Calculated properties

GaN(101̄0) (clean surface), C atom (bonded to H, 2 C and Mg; one of 4 alike) of intact adsorbed MgCp2, coverage 1.01 per nm² / PBEsol ΔSCF on r2SCAN+rVV10 geometries (remark: not checked against measurements; partly dissociated, with a bond stretched by over 18%) / ΔEB(C 1s) relative to C bound to H, 2 C and Mg in the free Mg(C5H5)2 molecule -0.32 eV
IGZO (InGaZnO₄) [P2/m, No. 10], Al_Zn-V_In complex, with its cations ordered, on the In site with 6 O neighbours at a mean 2.19 Å, net spin 1 μB at charge -1 and 0 μB at charge -2 / HSE06 / ΔQ (-1/-2) 2.94 amu^½ Å / maximum atomic displacement between charge states -1 and -2 0.19 angstrom
SiH₃N(CH₃)₂* → SiH₂N(CH₃)₂* + H* on the Si-terminated tetragonal MoSi₂(112) surface with 1.8 C₆H₆/nm² preadsorbed, 1.65 nm² cell / RPBE//rev-vdW-DF2 (remark: the barrier may be too high, as the path starts above the reactants' lowest state; the clean surface's cell may differ in width) / transition-state destabilization relative to the clean surface, both energies referenced to the gas (positive = less stable) 0.69 eV
a-In–Ga–Zn–O with cation ratio In:Ga:Zn = 3:2:1, Ga atom (bonded to 4 O; 3.13 Å from the defect) at an O vacancy holding one H (charge -1; as H on metal; the missing O was bonded to 1 In, 1 Ga and 1 Zn; nearest metals In at 1.7 Å, Ga at 1.8 Å, Ga at 2.7 Å, Ga at 3.1 Å and In at 3.7 Å) / r²SCAN (remark: such values missed their lab check; a learned potential made the glass; metals trap two of the electrons, and in HSE06 such forms are almost never as stable as charge +1; includes a lasting rearrangement of the glass) / ⁷¹Ga quadrupolar coupling constant C_Q 18.9 MHz / electric-field-gradient (EFG) asymmetry η 0.39